crystal & space group & system & functional & result \\
\hline
barium peroxide (BaO₂) & Pnma & pressurized to 3 GPa & HSE06@PBE & calculated min. direct gap 5.373 eV \\
Sn₂PbBaO₆ & Cm & - & mBJ & calculated VBM–CBM gap 2.73 eV \\
ordered Sn₀.₂₅Ge₀.₅Si₀.₂₅O₂ & Imm2 & - & PBE+D3(BJ) & calculated VBM–CBM gap 1.77 eV \\
Zn5SeTe4 & R3m & - & GGA-PBEsol & hole effective mass m_h* harmonically averaged over directions 0.190 m₀ \\
B2 nickel monoaluminide & - & - & LDA (VWN) & density of states within about 0.2 eV of the Fermi energy 0.406 states/eV per atom \\
wurtzite BeTe & P63mc & - & GGA-PBE & elastic stiffness constant C33 132.5 GPa; elastic stiffness constant C44 33.40 GPa \\
InCsOS & Pmm2 & - & MACE-MPA-0 (machine-learned potential) & heat of formation -1.08 eV/atom \\
PFeO₃ & P4mm & pressurized to 5 GPa & GGA-PBEsol & spin polarization near the Fermi level -18.94 %; largest atomic spin magnetic moment 3.654 μ_B \\
Ge2HfN4 & P21/m & - & GGA-PBEsol & m_e* 0.39 m₀ \\
zinc-blende ZnS & - & (110) in-plane biaxial strain of -0.75% & Stillinger-Weber (force field) & strain energy 0.705 meV/atom; mean in-plane stress σ_∥ (positive = tensile) -0.781 GPa \\
Nb2SiN & P4/mmm & - & PET-OMAD-S (machine-learned potential) & heat of formation -0.31 eV/atom \\
Mo₂WNb & P2/m & - & GGA-PBE & unit-cell parameter a 2.772 Å; b-axis length 4.508 Å; cell length c 5.321 Å; mass density 11.88 g/cc; mean distance to the closest neighbouring atom 2.761 Å; β (conventional cell) 99.74 ° \\
orthorhombic bismuth nickelate & - & (001) in-plane biaxial strain of +3% & CHGNet 0.3.0 (machine-learned potential) & volume 12.2 Å³/atom \\
MnCaS₂ & I4₁/amd & - & r²SCAN & total magnetic moment per atom 0.00 μ_B/atom \\
PbO & - & sheet, +1.5% biaxial strain in its plane & GLLB-SC & calculated min. direct gap 5.144 eV \\
rock-salt scandium nitride & Fm-3m & shear strain of +1.5% between the [001] and [110] directions & PET-OMAD-S (machine-learned potential) & strain energy 1.324 meV/atom; shear stress σ_s 2.509 GPa \\